Computed values

Within HSE06 ΔSCF on r2SCAN geometries, an O atom (neighbours Zn at 2.08 Å (which has 5 O), In at 2.10 Å (6 O), In at 2.14 Å (6 O), In at 2.30 Å (6 O)) in amorphous multicomponent oxide with In, Ga and Zn cations in a mole ratio of 4:1:1 (quenched structure 5, no defects) (remark: not checked against measurements; a learned potential made the glass) is found to have an oxygen 1s core-level binding energy minus its mean value in the film without defects of -0.38 eV.
Within B2GP-PLYP-D3(BJ)//ωB97X-D3(BJ), the gas-phase dissociation Te(tBu)Cl → TeCl + tBu (remark: not checked against measurements) is found to have a ΔE_diss(0 K) of 2.09 eV.
Within r2SCAN, an O atom (bonded to 2 In, 1 Ga and 1 Zn; to 2 In and 2 Ga without the defect; 2.80 Å from the defect) at an O vacancy with one H 2.3 Å away (charge -1; as H on metal; the missing O was bonded to 1 In and 2 Ga; the metals nearest to the vacant site are Ga at 1.5 Å, Zn at 1.6 Å, Zn at 2.3 Å, Ga at 2.5 Å and Ga at 3.0 Å) in InGaZnO4 with an amorphous structure (remark: such values missed their lab check; a learned potential made the glass; metals trap two of the electrons, and in HSE06 such forms are almost never as stable as charge +1) is found to have a ¹⁷O quadrupole coupling C_Q (eQV_zz/h) of 3.75 MHz and a η_Q of 0.67.
Within r2SCAN, F trapped at a vacancy of C in NbC in Fm-3m (F next to 6 Nb and 12 C) is found to have a minimum F-Nb distance of 2.47 angstrom, a minimum F-C distance of 3.17 angstrom and an off-centre distance of fluorine from the closest ideal carbon site (vacated) of 0.00 angstrom.
V_O in TiN(001)/a-SiO2/TiN(001) with 1.7 additional O/nm² (in a-SiO2, 6.2 Å from the outermost atomic plane of the electrode at interface 2, coordinated by 2 Si, 8.6×10¹³ cm⁻²) was studied in r2SCAN (remark: one site in one model; not checked against measurements), where its formation energy at the Fermi energy of the electrode, using the O2 molecule as the chemical potential reference equals 5.72 eV, its ΔE_scav for this O taking an inner N site of the electrode, with the N displaced towards or into the interface, negative if favorable equals 3.84 eV, its reaction energy for O scavenging from this site by an existing N vacancy in the electrode (negative = exothermic) equals 1.02 eV and its reaction energy for moving this site's oxygen atom to the nearer interface (negative = exothermic) equals 1.43 eV.
CH3CHOH adsorbate on Rh(111) with a preadsorbed Me-amd density of 2.5 nm⁻² (1.57 nm² cell, Me-amd: N,N'-dimethylacetamidinate) was studied in RPBE//rev-vdW-DF2 (remark: the same calculation in rev-vdW-DF2 missed its lab check on clean surfaces; the clean surface's cell may differ in width), where its adsorption energy penalty vs. the clean surface (positive = weaker binding) equals 0.56 eV.
Within HISS, the B–vacancy complex (B(Ga)–V(N)) in gallium(III) nitride (GaN) (total magnetization (μB): 0 for q = +3, 1 for q = +2) (remark: one charge is never the lowest (negative U); such values missed their lab check) is found to have an E_em^vert (e⁻ capture, initial q = +3) of 1.61 eV, a vertical absorption energy for exciting an electron from the defect at charge +2 to the conduction band of 3.78 eV, a photon energy of vertical emission on hole capture at charge +2, if radiative of 0.28 eV and a vertical photoionisation energy for hole release from charge state +3 of 2.45 eV.
an Re atom dissolved interstitially in amorphous Ni55W45 (geometry-optimized from the largest cavities, site average) was studied in r2SCAN (remark: this method missed its lab check; a learned potential made the glass; other atoms move most in some hops; single hops understate the barrier to diffusion), where its minimum migration energy for one hop equals 2.62 eV.
a Si vacancy with added H near the interface of SiO2 on the polar faces of 4H-SiC (0.7 Å into the 4H-SiC from its (0001) silicon-face interface with SiO2 (interface 1)) was studied in HSE06 (remark: one site in one model; a broken-symmetry spin state), where its total spin moment in charge state -1 equals 0.00 μ_B, its length of the shortest bond formed by the H atom, with C, charge state -1 equals 1.097 angstrom, its IAO-based partial atomic charge on H at total charge -1 equals 0.20 e and its largest Hirshfeld-projected spin on any one atom, an C atom, charge state -1 equals 0.58 μ_B.
Within RPBE//rev-vdW-DF2, MoO2F2* → MoO2F* + F* on Mo(110) precovered with 14.3 Al/nm² (simulation cell of 1.12 nm² in the surface plane) (remark: an adsorbed state may be short-lived; it may split as it lands) is found to have an activation energy from the adsorbed reactant of 0.01 eV.
atomic Cl adsorbate/RuAl(110) (mixed Al/Ru termination) was studied in RPBE//rev-vdW-DF2 (remark: the same calculation in rev-vdW-DF2 missed its lab check on binding energies), where its G_ads (harmonic), 10 Pa, 200 °C equals -2.13 eV, its G_ads (harmonic), 10 Pa, 300 °C equals -1.92 eV and its G_ads (harmonic), 10 Pa, 400 °C equals -1.72 eV.
aqueous [ReO2(C6H6O7)(OH)(H2O)] (distorted octahedral, singlet, ligand bound by 1 alcohol O and 1 carboxyl O, protonated at carboxyl O ×2; ligand, in any protonation state: citrate) was studied in B3LYP-D4/C-PCM with no outer waters, where its highest vibrational wavenumber in the harmonic approximation equals 3779 1/cm.